Simulation summary

Q: What does r2SCAN give for tetragonal KFe2N2 (I4/mmm, no. 139)?
A: The crystal density is 3.81 g/cm^3, the atomization energy per atom is 4.04 eV/atom and the total density of states (TDOS) at EF is 0.264 per eV per atom.